| crystal | symmetry | functional | result | measured |
|---|---|---|---|---|
| monoclinic CoLiNiO3 | C2/m, monoclinic | r2SCAN+U | calculated smallest direct band-gap energy Eg,dir 2.73 eV | - |
| monoclinic Cl7Nb3 | Cm, monoclinic | r2SCAN+rVV10 | mass per unit volume 3.66 g/cm^3; E_hull (compound itself excluded from the hull) 77 meV atom⁻¹; cohesive energy Ec 4.48 eV per atom | Cl7Nb3 (Cmce): density = 3.78 g/cm³ |
| tetragonal Ga2LaLi2 | I4/mmm, tetragonal | r2SCAN | heat of formation -0.4 eV per atom | - |
| orthorhombic AlCa2CrO5 | Ima2, orthorhombic | r2SCAN+U | calculated band gap 2.6 eV | - |